Simulation summary

The band of the Si-O stretch of OH bonded to Si (mixed with the motion of the slab's own bonds; bend of OH bonded to Si; one mode per cell) at the reacting site before the step O-HfCl3* + N2H4 → O-HfCl2(NHNH2)* + HCl (earlier: HfCl4 binds at O-H and loses Cl as HCl) on α-cristobalite SiO2(101) surface with 4.9 single silanol groups per nm² (cell area 1.6 nm²) was studied in DFT (PBEsol) (remark: such values missed their lab check in r2SCAN+rVV10), where its ω_harm equals 953 cm-1.
the reaction Ru(EtCp)* + H* → Ru* + EtCpH* on Ru(10-11) (EtCpH: 1-ethylcyclopentadiene) was studied in rev-vdW-DF2 (remark: this method missed its lab check; the saddle is only one stage's, and another may be higher; DFT didn't follow the whole path), where its E_TS − E_IS, with the reactants adsorbed separately as the initial state equals 2.27 eV.
A Ga atom (bonded to 4 O; to 6 O without the defect; 2.35 Å from the defect) at an O vacancy holding one H (charge +1; as H on metal; the missing O was bonded to 3 In and 1 Ga; nearest metals In at 1.9 Å, In at 2.1 Å, Ga at 2.4 Å, In at 2.4 Å and Ga at 3.3 Å) in amorphous form of InGaZnO4 was studied in r2SCAN meta-GGA (remark: not checked against measurements; a learned potential made the glass; includes a lasting rearrangement of the glass; without the cell's charged background, about 0.2 eV higher per unit of positive charge; with the core hole its sign may differ), where its Ga 1s binding energy shift in the initial-state approximation, relative to the Ga mean in the pristine film equals 0.12 eV and its Ga 1s binding energy shift without final-state effects, relative to the same atom in the absence of the defect equals 0.39 eV.
Interstitial Fe in monoclinic HfO2 in P21/c (charge +1, spin 3/2, about Ci symmetry, nucleus: O with 4 Hf at 2.16 to 2.26 Å, 3.11 Å from the atom with the most spin, mean of 2 alike) was studied in HSE06 hybrid DFT, where its isotropic ¹⁷O HFCC equals 1.33 MHz, its anisotropic ¹⁷O hyperfine coupling constant b (A∥ = a + 2b) equals -0.17 MHz, its ∫(ρ↑ − ρ↓) dV over the atom's Voronoi cell equals -0.010 electrons and its atomic p spin population ρ_p (PAW sphere) equals -0.004 electrons.
a parallel bilayer of PtS2 on H-MoTe2 with its upper layer shifted 1/6 of the cell's long diagonal from AbA AbC stacking (sites lettered from the bottom, anions in capitals, strained to a common lattice, AbA BcA is at 1/3) was studied in r²SCAN+rVV10 (remark: not checked against measurements), where its relative energy vs. AbA BcA stacking equals 68.62 meV per unit cell, its van der Waals gap (distance between facing atomic planes) equals 3.661 Å and its out-of-plane potential difference (top minus bottom, in vacuum) equals -190.0 mV.
An ordered monolayer of the thiol C12H23F3S (R-SH → RS* + ½ H2, R = 12,12,12-trifluorododecyl) on bare Mo(110) (4.77 molecules per nm², 1 per cell) was studied in rev-vdW-DF2 (remark: this kind of calculation missed its lab check), where its ML thickness (top atom of uncoated substrate to top atom of film, leaving out H) equals 16.2 Å.
the decomposition of SiClF* into SiF* and Cl* over Si/Ti-terminated TiSi2(131) in the C54 phase (lattice constants ordered a < b < c) was studied in harmonic transition-state theory on r²SCAN+rVV10//rev-vdW-DF2 (remark: the same calculation in rev-vdW-DF2 missed its lab check on barriers; no saddle was found on the path), where its log10 of the forward rate constant in s⁻¹ at 200 °C equals 13.0, its log10 of the forward rate constant in s⁻¹ at 300 °C equals 13.1, its log10 of the forward rate constant in s⁻¹ at 400 °C equals 13.1 and its log10 of the reverse rate coefficient in s⁻¹ per surface site at 300 °C, for unit coverages of the reacting species equals 9.1.
Within r2SCAN meta-GGA, monoclinic (P21/c) Hf0.5Zr0.5O2 with uncompensated vacancies on 1.56% of the O sites (clamped to the polar phase's (001) plane at 0% biaxial strain, in its own lowest orientation, one quasi-random Hf16Zr16O63 cell) (remark: not checked against measurements) is found to have a pseudocubic short-axis length of 5.052 Å, a b_pc (a_pc ≤ b_pc ≤ c_pc) of 5.264 Å and a length of the longest pseudocubic cell edge of 5.281 Å.
Within PBE0-D3(BJ), gaseous YCl2(SMe) is found to have a total dipole moment of 1.76 D, an energy of the highest occupied molecular orbital of -7.25 eV, a calculated HOMO-LUMO energy gap of 4.74 eV, a ZPVE of 106.5 kJ/mol, a standard absolute molar entropy, 298 K of 403 J/(mol K) and a strongest IR band position (harmonic) of 376 cm-1.
Within RPBE, Si in Fd-3m (under a constant hydrostatic pressure of 4 GPa, in tension along [111], other stresses relaxed, stress and strain counted from the hydrostatic state) is found to have a σ_true at 15% tensile strain of 21.3 GPa, a σ_true at 17.5% tensile strain of 22.5 GPa, a σ_true at 20% tensile strain of 22.8 GPa, a σ_true at 22.5% tensile strain of 22.5 GPa and a σ_true at 25% tensile strain of 21.8 GPa.
Within PBEsol + Landauer transport, Mn at the Σ7 (111) twist grain boundary in fcc Cu (substitutional (Cu replaced), solute loading 0.86 atoms per nm²) (remark: the same calculation in r2SCAN missed its lab check on pure metals' clean boundaries; the solute changed the boundary's structure; the functionals differ widely on the added resistance; what a magnetic solute adds depends strongly on the functional; may not be converged) is found to have an excess specific resistance relative to the clean boundary of 0.022 fΩ m², a RA product of 0.128 fΩ m², an electron reflection coefficient R (mean) of 12.5 % and a conductance per area from the Landauer formula of 0.9762 ×10¹⁵ S/m².
gaseous MoCp(CO)2(NO) (name: dicarbonyl(cyclopentadienyl)(nitrosyl)molybdenum) was studied in ωB97M-V//ωB97X-D3(BJ), where its Mo 4d character of the orbital vacated on vertical ionization equals 62 %, its C 2p character of the orbital vacated on vertical ionization equals 19 %, its O 2p character of the orbital vacated on vertical ionization equals 15 % and its rms radius of the hole orbital for vertical ionization equals 1.8 Å.